manganese(III) sulfate (Mn₂(SO₄)₃) [R3̄]
functional: r2SCAN+U
highest phonon frequency: 1281 cm-1
mean phonon frequency: 508 cm-1
Debye temperature of the mean phonon frequency: 975 K
widest phonon gap: 217 cm-1
zero point energy: 94.5 meV/atom
isochoric specific heat at 298 K: 0.680 J/(g K)

Ba₂Mg₁₇ [R3̄m]
functional: r2SCAN meta-GGA
plasma energy (a): 3.2 eV
plasma energy (c): 3.6 eV

CuInS₂SeZr [Cmcm], conduction-band electrons
functional: HSE06 + SOC
Seebeck coefficient at 600 K (doping 1e+18 per cm³): -704 μV/K
Seebeck coefficient at 600 K (doping 1e+19 per cm³): -506 μV/K
Seebeck coefficient at 600 K (doping 1e+20 per cm³): -308 μV/K
Seebeck coefficient at 600 K (doping 1e+21 per cm³): -117 μV/K

X2-yttrium orthosilicate, calculated at 300 K
functional: r2SCAN meta-GGA
cubic forces at classical thermal displacements percent of harmonic: 14
four phonon percent of heat carrying phonons scattering: 8
tunnelling percent of conductivity: 13

benitoite-type Ge₃O₉TaTl
functional: r2SCAN meta-GGA
powder d: 0.21 pm/V
largest d with pump and harmonic polarised alike: 0.31 pm/V
Miller ratio: 0.016 pm/V

Ag2Al2Se3S [C2], electrons
functional: HSE06 + SOC
highest power factor over relaxation time (300 K): 1.8 ×10¹⁰ W/(m K² s)
highest power factor over relaxation time (600 K): 4.8 ×10¹⁰ W/(m K² s)
highest power factor over relaxation time (900 K): 8.6 ×10¹⁰ W/(m K² s)

IrMn₃ [P6₃/mmc]
functional: r2SCAN meta-GGA
percent change of axes for 1 percent of volume (a): 0.33
percent change of axes for 1 percent of volume (c): 0.33

antimony trisulfide (Sb₂S₃) [P1̄]
functional: r2SCAN+rVV10
formation energy: -0.28 eV/atom
measured: Sb2S3 (Pnma): formation enthalpy = -36 kcal/mol (298 K)

Ag2CdSiTe3S [Cm], at 300 K
functional: r2SCAN+rVV10
lattice thermal conductivity (a): 0.62 W/(m K)
lattice thermal conductivity (b): 0.57 W/(m K)
lattice thermal conductivity (c): 0.58 W/(m K)

MgRhY [Pnma]
functional: r2SCAN meta-GGA
phonon energy below which half of the resistivity at 77 K lies: 12 meV

hexagonal pentatitanium trisilicide
functional: r2SCAN meta-GGA
rms displacement along one axis at 298 K (Ti): 0.064 Å
rms displacement along one axis at 298 K (Si): 0.069 Å

scandium vanadate (ScVO₄) [Cmcm], hole-type charge carriers
functional: HSE06 + SOC
highest power factor over relaxation time (300 K): 22 ×10¹⁰ W/(m K² s)
highest power factor over relaxation time (600 K): 41 ×10¹⁰ W/(m K² s)
highest power factor over relaxation time (900 K): 51 ×10¹⁰ W/(m K² s)

Mn₃S₆Ti [R3], calculated at 300 K
functional: r2SCAN meta-GGA
frequency below which heat is carried in 100 nm grains (50%): 72 cm-1
frequency below which heat is carried in 100 nm grains (90%): 157 cm-1

BaTaS3 [P63/mmc]
functional: PBEsol + SOC
electron phonon coupling lambda: 0.49
three lowest branches share of lambda: 9 %
superconducting temperature: 0.90 K
superconducting temperature anisotropic: 0.97 K
superconducting temperature by McMillan's formula: 1.1 K
superconducting temperature by Allen and Dynes formula: 1.1 K

Ca₃Ga₂P₄ [Pnnm], calculated at 300 K
functional: r2SCAN meta-GGA
frequency below which heat is carried in 100 nm grains (50%): 76 cm-1
frequency below which heat is carried in 100 nm grains (90%): 194 cm-1

orthorhombic platinum monogermanide
functional: r2SCAN meta-GGA
thermal pressure at 300 K (a): 5.5 MPa/K
thermal pressure at 300 K (b): 5.3 MPa/K
thermal pressure at 300 K (c): 5.9 MPa/K

ilmenite-type lithium metaarsenate [R3̄], conduction-band electrons
functional: r2SCAN + SOC
Seebeck coefficient at 900 K (doping 1e+18 per cm³): -566 μV/K
Seebeck coefficient at 900 K (doping 1e+19 per cm³): -369 μV/K
Seebeck coefficient at 900 K (doping 1e+20 per cm³): -183 μV/K
Seebeck coefficient at 900 K (doping 1e+21 per cm³): -57 μV/K

ordered In₀.₈₇₅Ga₀.₁₂₅P [F4̄3m], conduction-band electrons
functional: HSE06 + SOC
Seebeck coefficient at 600 K (doping 1e+18 per cm³): -297 μV/K
Seebeck coefficient at 600 K (doping 1e+19 per cm³): -127 μV/K
Seebeck coefficient at 600 K (doping 1e+20 per cm³): -43 μV/K

O₄WY [C2]
functional: r2SCAN+U and HSE06
elastic constant (C46): -8.9 GPa

Cu₂Y [Imma]
functional: r2SCAN meta-GGA
mean phonon frequency (Y): 122 cm-1
mean phonon frequency (Cu): 137 cm-1

CuS₃SnY [P2₁/m]
functional: r2SCAN meta-GGA
Frohlich coupling (hole): 1.5
Frohlich coupling (electron): 1.7

ZnBe2S3 [Fdd2], Zn 2p core level, reference: zinc, in space group 194
functional: r2SCAN meta-GGA
binding energy from the valence band top: 1020.83 eV
binding energy shift: -0.97 eV
initial state part of the shift: -2.19 eV
screening part of the shift: 1.22 eV

Au2SnS3 [Cmc21], holes
functional: HSE06 + SOC
Seebeck coefficient at 300 K (doping 1e+18 per cm³): 469 μV/K
Seebeck coefficient at 300 K (doping 1e+19 per cm³): 275 μV/K
Seebeck coefficient at 300 K (doping 1e+20 per cm³): 108 μV/K
Seebeck coefficient at 300 K (doping 1e+21 per cm³): 31 μV/K

half-Heusler NiSbY
functional: r2SCAN meta-GGA
remark: signs depend on the cell's orientation
second-harmonic coefficient (d14): -198 pm/V

cubic potassium calcium chloride, hole-type charge carriers
functional: HSE06 + SOC
Seebeck coefficient at 600 K (doping 1e+18 per cm³): 796 μV/K
Seebeck coefficient at 600 K (doping 1e+19 per cm³): 598 μV/K
Seebeck coefficient at 600 K (doping 1e+20 per cm³): 400 μV/K
Seebeck coefficient at 600 K (doping 1e+21 per cm³): 204 μV/K

orthorhombic silver tantalate [Cmcm], hole-type charge carriers
functional: r2SCAN + SOC
highest power factor over relaxation time (300 K): 19 ×10¹⁰ W/(m K² s)
highest power factor over relaxation time (600 K): 27 ×10¹⁰ W/(m K² s)
highest power factor over relaxation time (900 K): 26 ×10¹⁰ W/(m K² s)

sodium thioantimonate (Na₃SbS₄) [I4̄3m]
functional: r2SCAN meta-GGA
remark: has imaginary modes
most imaginary phonon frequency: -50 cm-1
highest phonon frequency: 398 cm-1
highest longitudinal phonon frequency at gamma: 398 cm-1

Ga₄Nb₅ [P6₃/mcm]
functional: r2SCAN meta-GGA
remark: without LO-TO splitting
highest zone-center phonon frequency: 303 cm-1

cubic LaAlO3 [Pm-3m], electrons
functional: r2SCAN + SOC
highest power factor over relaxation time (300 K): 6.1 ×10¹⁰ W/(m K² s)
highest power factor over relaxation time (600 K): 16 ×10¹⁰ W/(m K² s)
highest power factor over relaxation time (900 K): 27 ×10¹⁰ W/(m K² s)

Ag₂CdGeO₄ [I4̄]
functional: HSE06 + SOC
undoped Seebeck coefficient with scattering by density of states (600 K): -718 μV/K
undoped Seebeck coefficient with scattering by density of states (900 K): -494 μV/K

indium(I) iodide (InI) [Cmcm]
functional: r2SCAN+rVV10 and r2SCAN
electron Frohlich coupling: 1.42
electron polaron binding: 18 meV
electron polaron mass: 0.31 m_e
hole Frohlich coupling: 1.43
hole polaron binding: 19 meV
hole polaron mass: 0.30 m_e

LuAP (LuAlO₃) [I4/mcm], hole-type charge carriers
functional: r2SCAN + SOC
Seebeck coefficient at 900 K (doping 1e+18 per cm³): 913 μV/K
Seebeck coefficient at 900 K (doping 1e+19 per cm³): 715 μV/K
Seebeck coefficient at 900 K (doping 1e+20 per cm³): 516 μV/K
Seebeck coefficient at 900 K (doping 1e+21 per cm³): 318 μV/K